DFT results

## In2Ga2Se3Te (P3m1), +1% biaxial strain in the (0001) plane
PET-OMat-S+D3(BJ) (machine-learned potential) results
mean atomic volume: 28.7 Å³/atom

## ScGe2TaO6 (Fm-3m), at 12 GPa
PW91 results
mean atomic volume: 12.2 Å³/atom

## Co7PtPd6 (P4/mmm), at 8 GPa
DFT-PBEsol results
lattice parameter along the a axis: 2.605 Å
c-axis lattice parameter: 25.35 Å
crystal density: 12.03 g/cm³
⟨dNN⟩: 2.581 Å
shortest Co–neighbor distance in the first coordination shell: 2.577 Å
largest Co–ligand distance in the first coordination shell: 2.605 Å

## Hg2SeTe (P3m1), +3% uniaxial strain along [11-20], other dimensions held
Stillinger-Weber (force field) results
remark: without LO-TO splitting
highest Γ-point phonon frequency: 200 cm^-1

## Ga4PAs2Sb (R3m)
DFT-PBEsol results
remark: doubtful
D(E) averaged from about 0.2 eV below to about 0.2 eV above EF: 0.025 states/eV per atom

## RbLaAsCl (R3m)
DFT-PBE results
mean atomic volume: 34.7 Å³/atom

## Cd3CoC4O12 (R-3)
PBE+U results
lattice parameter along the a axis: 4.929 Å
c-axis lattice parameter: 32.56 Å

## ReSSe (P63mc)
PBE+D3(BJ) results
crystal density: 9.238 g/cm³
⟨dNN⟩: 2.435 Å
lattice parameter along the a axis: 3.130 Å
c-axis lattice parameter: 12.59 Å
average nearest-neighbor distance at the 6-coordinate Re site: 2.471 Å

## RhCo (R-3m), +3% biaxial strain in the (0001) plane, other dimensions held
DFT-PBE results
D(E) averaged from about 0.2 eV below to about 0.2 eV above EF: 1.519 states/eV per atom
Fermi-surface average of vF: 3.308 10⁵ m/s
DOS spin polarization near EF: -41.30 %
maximum atom-resolved spin moment: 1.967 μ_B
strain energy: 33.23 meV per atom
average in-plane normal stress (+ tensile, − compressive): 12.95 GPa

## Cu2GeP2Cl2 (Fmm2)
DFT-PBE results
lattice parameter along the a axis: 6.463 Å
lattice parameter b: 7.196 Å
c-axis lattice parameter: 12.76 Å
crystal density: 3.723 g/cm³
⟨dNN⟩: 2.322 Å

## BaAl2HfO6 (P4/mmm)
DFT-PBE results
remark: without LO-TO splitting
highest Γ-point phonon frequency: 847 cm^-1

## CoPd5Cl2, freestanding sheet
DFT-r2SCAN results
electron work function: 5.89 eV